Relaxed structures from a DFT study of the ligand transfer F* + SiCl2(CH3)2 → Cl* + SiFCl(CH3)2, which hands Cl to a top Hf atom (originally bonded to 5 F and 1 O) on amorphous HfO2 with 6.7 F per nm²

They can include metastable forms and reference structures, such as a clean host or a free molecule. Learned potentials proposed many of the starting structures, and made any amorphous part.

A slab (C2Cl2F8H12Hf28O55Si), relaxed in r2SCAN+rVV10 with the first 49 atoms held:
108
Lattice="11.0452 0 0 -0.3012 10.8186 0 0 0 30" pbc="T T F"
H 3.936 6.808 6
O 4.147 7.473 6.655
H 0.503 1.544 7.021
H 2.618 3.776 7.005
O 1.034 0.885 7.479
O 1.971 3.436 7.627
H 6.892 8.544 7.691
O 1.544 9.102 7.87
O 9.528 8.735 8.066
Hf 3.057 7.979 8.209
H 4.377 10.627 8.22
O 2.018 6.307 8.3
O 4.565 9.685 8.312
O 6.901 8.257 8.61
Hf -0.088 9.996 8.559
O 10.165 4.413 8.75
Hf 2.333 1.742 8.914
O 4.261 1.958 8.916
Hf 1.026 4.792 8.981
H 6.879 6.044 8.958
O 9.872 0.572 9.287
O 6.962 5.309 9.578
O 7.571 2.533 9.751
Hf 8.725 8.243 9.782
O 1.72 0.124 9.932
Hf 5.617 9.168 10.042
O 1.548 3.061 10.13
Hf 8.717 4.309 10.109
O 3.958 7.954 10.117
Hf 5.618 2.347 10.356
O 9.403 6.454 10.389
O 10.53 9.066 10.431
O 5.564 0.263 10.567
Hf 8.797 1.012 10.78
O 7.66 9.826 10.836
O 0.983 5.385 10.872
O 5.046 4.194 10.951
O 6.887 7.56 10.973
O 9.74 2.813 11.216
Hf 6.206 5.764 11.69
O 1.466 8.172 11.661
Hf 0.733 10.249 11.7
Hf -0.152 6.857 11.828
Hf 0.517 3.438 11.92
O 7.726 4.499 11.956
O 4.279 2.079 12.061
O 6.846 1.814 12.203
Hf 3.387 7.977 12.179
O 5.192 9.052 12.168
O 9.938 0.182 12.267
O 0.976 1.486 12.339
O 4.18 6.144 12.365
Hf 5.182 0.327 12.649
O 10.287 5.05 12.6
O 2.766 10.185 12.579
Hf 4.031 3.956 12.819
O 9.392 8.118 12.817
Hf 7.381 8.711 12.759
O 2.05 4.101 13.204
O 6.855 6.838 13.391
Hf 7.39 3.187 13.607
O 6.703 10.46 13.569
O 5.774 4.398 13.656
O 0.403 9.879 13.724
O 0.394 6.861 13.929
Hf 10.727 1.056 13.981
O -0.041 3.143 14.179
O 2.972 8.084 14.234
O 8.798 1.781 14.329
O 4.422 0.148 14.529
O 3.78 2.743 14.556
Hf 10.302 5.123 14.582
Hf 2.226 10.106 14.728
O 8.314 4.726 14.755
Hf 10.109 8.599 14.763
O 7.864 8.641 14.94
O 1.544 1.153 14.997
O 6.416 1.937 15.005
Hf 1.889 3.273 15.146
Hf 7.791 0.278 15.24
Hf 7.486 6.584 15.245
O 9.516 10.509 15.346
O 3.323 5.164 15.425
Hf 1.901 6.859 15.403
O 9.484 6.801 15.623
O 0.857 5.039 15.817
F 5.461 7.095 15.766
Hf 4.631 1.6 15.916
O 0.939 8.602 15.873
F 3.043 10.81 16.633
F 6.266 0.139 16.667
F 0.057 2.604 16.811
F 5.202 3.531 16.793
Hf 4.622 5.502 16.809
F 2.872 2.588 16.89
F 6.771 5.56 16.93
F 3.177 7.082 17.053
H 0.043 10.422 17.504
Cl 8.64 1.484 17.877
Si 10.685 1.847 18.181
C 0.555 0.276 18.335
H 1.628 0.48 18.326
Cl 4.105 5.205 19.104
H 10.259 3.972 19.315
H -0.002 10.59 19.269
C 10.85 3.08 19.529
H 0.854 3.375 19.615
H 10.526 2.672 20.487

A slab (C2Cl2F8H12Hf28O55Si), relaxed in r2SCAN+rVV10 with the first 49 atoms held:
108
Lattice="11.0452 0 0 -0.3012 10.8186 0 0 0 30" pbc="T T F"
H 3.936 6.808 6
O 4.147 7.473 6.655
H 0.503 1.544 7.021
H 2.618 3.776 7.005
O 1.034 0.885 7.479
O 1.971 3.436 7.627
H 6.892 8.544 7.691
O 1.544 9.102 7.87
O 9.528 8.735 8.066
Hf 3.057 7.979 8.209
H 4.377 10.627 8.22
O 2.018 6.307 8.3
O 4.565 9.685 8.312
O 6.901 8.257 8.61
Hf -0.088 9.996 8.559
O 10.165 4.413 8.75
Hf 2.333 1.742 8.914
O 4.261 1.958 8.916
Hf 1.026 4.792 8.981
H 6.879 6.044 8.958
O 9.872 0.572 9.287
O 6.962 5.309 9.578
O 7.571 2.533 9.751
Hf 8.725 8.243 9.782
O 1.72 0.124 9.932
Hf 5.617 9.168 10.042
O 1.548 3.061 10.13
Hf 8.717 4.309 10.109
O 3.958 7.954 10.117
Hf 5.618 2.347 10.356
O 9.403 6.454 10.389
O 10.53 9.066 10.431
O 5.564 0.263 10.567
Hf 8.797 1.012 10.78
O 7.66 9.826 10.836
O 0.983 5.385 10.872
O 5.046 4.194 10.951
O 6.887 7.56 10.973
O 9.74 2.813 11.216
Hf 6.206 5.764 11.69
O 1.466 8.172 11.661
Hf 0.733 10.249 11.7
Hf -0.152 6.857 11.828
Hf 0.517 3.438 11.92
O 7.726 4.499 11.956
O 4.279 2.079 12.061
O 6.846 1.814 12.203
Hf 3.387 7.977 12.179
O 5.192 9.052 12.168
O 9.958 0.183 12.258
O 0.982 1.503 12.356
O 4.181 6.147 12.363
Hf 5.162 0.316 12.649
O 10.296 5.044 12.615
O 2.774 10.194 12.577
Hf 7.39 8.709 12.74
Hf 4.032 3.96 12.807
O 9.41 8.122 12.811
O 2.045 4.11 13.194
O 6.868 6.837 13.386
O 6.705 10.458 13.516
Hf 7.384 3.171 13.618
O 5.773 4.39 13.647
O 0.421 9.902 13.73
O 0.401 6.859 13.932
Hf 10.734 1.07 13.992
O 2.965 8.105 14.236
O 8.804 1.783 14.301
O -0.043 3.15 14.257
O 4.419 0.171 14.542
O 3.789 2.765 14.546
Hf 10.297 5.127 14.598
O 8.305 4.736 14.767
Hf 10.13 8.616 14.762
Hf 2.228 10.127 14.753
O 7.886 8.664 14.911
O 1.532 1.195 15.039
O 6.432 1.89 15.071
Hf 1.915 3.311 15.13
Hf 7.815 0.209 15.198
Hf 7.504 6.61 15.241
O 9.538 10.515 15.347
O 3.308 5.228 15.394
Hf 1.889 6.876 15.4
O 9.494 6.821 15.624
F 5.461 7.142 15.698
O 0.847 5.032 15.848
Hf 4.625 1.633 15.927
O 0.942 8.622 15.872
F 3.341 0.019 16.638
F 5.239 3.683 16.635
F 6.111 10.583 16.567
Hf 4.623 5.591 16.767
F 2.89 2.679 16.877
F 6.786 5.697 16.973
F 3.167 7.128 17.054
Cl 8.391 1.728 17.713
F 5.402 1.579 18.095
H 6.421 9.817 18.869
Si 6.768 1.43 18.99
Cl 4.222 5.28 19.093
H 6.717 3.782 19.628
C 6.483 10.55 19.673
C 6.76 2.834 20.165
H 5.623 10.412 20.332
H 7.391 10.373 20.252
H 5.885 2.782 20.817
H 7.66 2.819 20.784
